Simulation summary

Formula; Space group; System; Functional; Remark; Orbital moment of the most magnetic element [μB]
Co₂GeMn₂Si; P-3m1; 2/2 SL; r²SCAN; doubtful; 0.005